DFT results

Calculations on Pm-3m ScAl3(110) on P-3m1 CaMg2N2(10-11) with r2SCAN+rVV10 with HSE06 band edges (remark: this method failed a lab check: a barrier's change between two metals on one substrate) yield a Schottky barrier Φn of 1.10 eV and a Schottky barrier Φp of 2.21 eV.
With r2SCAN, we obtain for the BaMn/amorphous Al2O3 interface (remark: a learned potential made the glass) a vacuum work function of the electrode cleaved from the insulator of 2.29 eV and an unrelaxed W_sep of 2.00 J/m2.
With HSE06 with r2SCAN's spin-orbit shift, we obtain for a bilayer with Bi2Te3 on top of InSe a calculated bandgap of InSe of 2.39 eV.
Calculations on MoB2 (10-14) on a MoSi2 (110) substrate with r2SCAN+rVV10 yield an interfacial work of separation of 3.28 J/m2, a minimum interfacial distance of 2.11 Å and a Φ(MoB2) − Φ(MoSi2) of 0.641 eV.
With r2SCAN+rVV10, we obtain for NaCl (100) on a Bi12SiO20 (110) substrate an interfacial work of separation of 0.293 J/m2, a minimum interfacial distance of 2.38 Å and an interface dipole potential of 0.447 eV.
Calculations on a BaTiO3/LaScO3 heterostructure on a (001) KNbO3 substrate with a dielectric-dependent hybrid + spin-orbit coupling yield a VBO (BaTiO3 relative to LaScO3) of 0.209 eV, a calculated bandgap of BaTiO3 of 3.18 eV and a calculated bandgap of LaScO3 of 6.20 eV.
With r2SCAN+rVV10 with HSE06 band edges, we obtain for Fm-3m Pt(111) on P-4m2 InGaAs2(100) [zincblende (110)] (remark: this method failed a lab check: a barrier's change between two metals on one substrate) a Schottky barrier Φn of -0.261 eV and a Schottky barrier Φp of 0.820 eV.
With r2SCAN+rVV10 with HSE06 band edges, we obtain for P63/mmc Ti2AlC(0001) on P-62m CaAgP(10-10) (remark: this method failed a lab check: a barrier's change between two metals on one substrate) a Schottky barrier Φn of -0.165 eV and a Schottky barrier Φp of 0.307 eV.
Calculations on P42/mnm IrO2(110) on Pnnm PtO2(110) with r2SCAN+rVV10 with HSE06 band edges (remark: this method failed a lab check: a barrier's change between two metals on one substrate) yield a Schottky barrier Φn of 0.675 eV and a Schottky barrier Φp of 1.44 eV.
With r2SCAN with HSE06 band edges, we obtain for V5Si3 on a Ge (100) substrate a Schottky barrier Φn of 0.565 eV and a Schottky barrier Φp of 0.0872 eV.
With r2SCAN+rVV10 with HSE06 band edges, we obtain for HfS3 (001)/SrBiO3 (10-1) a VBO (HfS3 relative to SrBiO3) of -0.520 eV and a CBO (HfS3 relative to SrBiO3) of 0.328 eV.
Calculations on the RuAl (110)/baddeleyite-structured HfO2 (−111) interface with r2SCAN+rVV10 yield an interfacial distance of 1.40 Å.